Calculated properties

LiHg₂TlTe₄ (I4̄2m) | SG4 | shear modulus (VRH average): 10.39 GPa | polycrystalline Young's modulus (Hill): 27.98 GPa | elastic constant C11: 37.97 GPa | elastic constant C12: 26.27 GPa | elastic constant C13: 26.19 GPa